GGA-PBEsol gives SrH2PbO2BrCl in Cm a formation energy of -1.66 eV/atom.

MACE-MPA-0 (machine-learned potential) predicts that Ba3Mg3Pd3Zn2Cd in Cm has a formation energy of -0.43 eV/atom.

HSE gives MgCd2Zn3O6 in R3 a formation energy of -1.53 eV/atom.

GGA-PBEsol gives Mo3Sn in P4/mmm a formation energy of 0.26 eV/atom.